Calculations on the neutral V(O) defect (next to 1 Bi, 1 Ir and 1 Sc) in orthorhombic Bi1 Ir1 O8 Sc2 (Cmmm, No. 65) (relative to the pure elements, supercell of 24 atoms) with r²SCAN+rVV10 (remark: not the ground state) yield a formation energy E_f of 3.0 eV.
With r2SCAN meta-GGA, we obtain for the As(P) defect (next to 2 Al and 2 B) in monoclinic Al3 B2 Ga1 P6 (C2, No. 5) (1 out of 18) a ΔE_sub of 0.3 eV.
With r²SCAN+SOC, we obtain for Hg substituting for Au in CaAu2In (Fm-3m) (1 in 16) a ΔE_sub of 0.3 eV.
With r²SCAN+D3(BJ), we obtain for the Sr(Na) defect in monoclinic La1 Mg1 Na1 O6 W1 (C2/m, No. 12) (1 out of 4) a calculated width of the largest electronic gap close to E_F of 3.454 eV and a calculated energy gap between occupied and unoccupied states of 0.000 eV.
With HSE06 hybrid DFT, we obtain for monoclinic Gd1 Nb1 O4 (C2/c, No. 15) a directionally averaged hole effective mass (harmonic mean) of 1.578 mₑ and a highest spin magnetic moment among all atomic sites of 6.882 μB.
Calculations on the Al(Ag) defect in 2H-Ag (1 out of 36) with MACE-MPA-0 (machine-learned potential) yield a ΔE_sub of -0.2 eV.
Calculations on tetragonal In2 N7 Sc3 Y2 (I4mm, No. 107) with HSE06 hybrid DFT (remark: doubtful: it includes the strain energy of another functional's geometry) yield an E_f of -1.3 eV per atom.
With HSE06 hybrid DFT, we obtain for trigonal Nb2 O15 Sr5 V2 (P3m1, No. 156) an average volume per atom of 12 Å3/atom.